[HSE06 hybrid DFT] baddeleyite (zirconium dioxide), complex formed by a Ti-on-Zr substitution and an O vacancy defect, charge 0, spin 1, on the O site with 3 Zr at a mean 2.09 Å, about C1 symmetry, nucleus: Zr with 6 O at 2.03 to 2.26 Å, 3.39 Å from the atom with the most spin (remark: hardly checked against measurements for such a metal; the isotropic part lacks core polarization): ⁹¹Zr anisotropic hyperfine coupling constant b (A∥ = a + 2b) = -4.89 MHz